DFT results

- lanthanum manganese palladium antimonide LaMnPdSb2 [P4/nmm]: HSE06 net magnetization 0.81 Bohr magnetons per atom
- silver lead arsenide AgPb2As3 [Cc], constrained to the AgGe2As3 lattice: TASK near-Fermi-level density of states (DOS, window half-width ≈ 0.4 eV) 0.397 states/eV per atom
- Ca-Mg-Ag-In compound Ca2MgAg4In3 [P-4m2]: r2SCAN+rVV10 near-Fermi-level density of states (DOS, window half-width ≈ 0.2 eV) 0.502 states/eV per atom
- Lu-Pt-Al compound LuPt2Al2 [P4/nmm], constrained to the LaPt2Al2 lattice: GGA-PBEsol (remark: doubtful) near-Fermi-level density of states (DOS, window half-width ≈ 0.2 eV) 0.658 states/eV per atom